Task: estimate the DFT (r2SCAN) result for Ge2O8SiTi [#65].
Answer: mean electron mass 1.44 electron masses

Q: What does DFT (r2SCAN) give for CaGeF6 [P-31c]?
A: The mean electron mass is 0.68 electron masses.

Q: What does vdW-DF-cx give for MgZn4S3Se2 [R3m]?
A: The mean electron mass is 0.15 electron masses.

Q: What does r²SCAN+D4 give for C14H10As4 [P-1]?
A: The mean electron mass is 0.57 electron masses.